Calculated properties

- Rh3CuAl4 (space group P4/mmm): MACE-MPA-0 (machine-learned potential) cell volume per atom 13.4 Å³/atom
- Cs2OsO2F4 (space group C2/m, no. 12), under uniaxial strain of -1.2% in the [001] direction: OFR2 cell volume per atom 18.0 Å³/atom
- SrCaPd2Zn (space group Imm2): r2SCAN+rVV10 cell volume per atom 22.2 Å³/atom
- Ti5MoCo4 (space group P4/mmm, no. 123): MACE-MPA-0 (machine-learned potential) cell volume per atom 13.7 Å³/atom
- ordered Ge0.375Si0.625 (space group P-4m2, no. 115), biaxial ε∥ = +3.6%, (110) plane: PET-OMat-S (machine-learned potential) cell volume per atom 22.5 Å³/atom
- OsAlO4 (space group P21/c, no. 14): DFT-PBEsol cell volume per atom 9.8 Å³/atom
- BiSb3O8 (space group C2, no. 5), biaxial ε∥ = +1%, (001) plane: DFT-r2SCAN cell volume per atom 13.1 Å³/atom
- ordered Mg2.5Cd0.5Pt2Au (space group I4/mmm, no. 139), at 15 gigapascals: DFT (LDA) cell volume per atom 14.4 Å³/atom
- Heusler TiRu2Ga: HISS cell volume per atom 13.6 Å³/atom
- Ge2Si (space group P-3m1, no. 164), biaxial ε∥ = -1.5%, (0001) plane: DFT-PBEsol cell volume per atom 21.3 Å³/atom
- Ga4InAs5 (space group I-4m2): DFT-PBEsol cell volume per atom 23.7 Å³/atom
- Ga2BiSbO8 (space group Immm, no. 71): DFT-r2SCAN cell volume per atom 11.2 Å³/atom
- BiSbAs2 (space group R3m, no. 160), under uniaxial strain of +1% in the [1-100] direction: DFT (LDA) cell volume per atom 26.8 Å³/atom
- MgHfAg4 (space group Cmmm), at 1.5 GPa: DFT-r2SCAN cell volume per atom 17.7 Å³/atom
- Mg3HgS3Se (space group Cm): DFT-PBEsol cell volume per atom 24.1 Å³/atom
- Ga3P2As (space group I-4m2, no. 119), biaxial ε∥ = -2%, (001) plane: DFT-r2SCAN cell volume per atom 20.5 Å³/atom